| formula | case | functional | shortest C-Mo contact [Å] | Bader partial charge on the C solute [e] | atomic volume of the C solute (Voronoi) [Å^3] |
|---|---|---|---|---|---|
| interstitial C at the asymmetric 33.6° grain boundary (-2 -13 5)/(-3 -3 2) (Σ33) in bcc Mo | site ranked 48 of 76 from the most stable by a learned potential, 0.72 solute atoms per nm² | r²SCAN | 1.95 | -1.56 | 9.4 |